Calculated properties

| Compound | Case | Functional | Remark | C 1s binding energy (referenced to the vacuum level of the adsorbate-free surface, calibrated to one measured line) [eV] |
|---|---|---|---|---|
| hydroxylated m-HfO2(-111) slab with 2.3 singly coordinated and 2.3 bridge-bonded OH groups per nm² of surface | C atom (in C6H19N3OTa; bonded to 3 H and N; one of 6 alike) of the adsorbed product of the step O-Ta(NMe2)4* + H2O → O-Ta(NMe2)3(OH)* + HNMe2 (earlier: Ta(NMe2)5 binds at O-H and loses NMe2 as HNMe2), adsorbed at an areal density of 0.76/nm² | HSE06 ΔSCF on r2SCAN+rVV10 geometries | its lab check passed, but had no case like this; the product may have lower forms | 290.53 |
| a-Al2O3 (7.2 OH/nm²) | C atom (bonded to 3 H and C; one of 6 alike) of intact adsorbed W(NtBu)2(NMe2)2, adsorbed at an areal density of 0.45/nm² | PBEsol ΔSCF on r2SCAN+rVV10 geometries | its lab check passed, but had no case like this; one small patch, and a learned potential made the glass; the surface is metastable, as it has a lower form; at best metastable, as a reacted form is lower | 289.92 |
| α-cristobalite SiO2(101) slab with single (Q3) silanols at a coverage of 4.9 nm⁻² | C atom (in C4H10AlO3; bonded to 2 H, O and C) of the adsorbed product of the step O-AlEt2* + O3 → O-AlEt(CH2CH2-OOOH)* (earlier: AlEt3 monomer binds at O-H and loses Et as C2H6), adsorbed at an areal density of 0.61/nm² | PBEsol ΔSCF on r2SCAN+rVV10 geometries | its lab check passed, but had no case like this; the product may have lower forms | 291.53 |
| hydroxylated monoclinic ZrO2(-111), with 4.5 bridging OH per nm² | C atom (bonded to 4 C) of intact adsorbed tBuCOOH, coverage 0.75 per nm² | PBEsol ΔSCF on r2SCAN+rVV10 geometries | its lab check passed, but had no case like this; at best metastable, as a reacted form is lower | 290.67 |
| bare anatase TiO2(101) | C atom (bonded to 3 H and Si; one of 3 alike) of intact adsorbed SiMe3Cl, coverage 0.86 per nm² | HSE06 ΔSCF on r2SCAN+rVV10 geometries | its lab check passed, but had no case like this; at best metastable, as a reacted form is lower | 290.15 |